First-principles data

crystal & functional & remark & rate per path of hopping in the easiest direction (25 °C) [s⁻¹] & rate per path of hopping in the easiest direction (100 °C) [s⁻¹] & rate per path of hopping in the easiest direction (250 °C) [s⁻¹] & rate per path of hopping in the easiest direction (400 °C) [s⁻¹] \\
\hline
single Ru adatom on the Cu(100) surface whose outermost layer is one-quarter Pt & transition-state theory on r2SCAN+rVV10 & not checked against measurements; the adatom is metastable, as it's lower once it enters or rearranges the surface; the added element's arrangement is assumed & 0.36 & 150 & 140000 & 6.6e+06 \\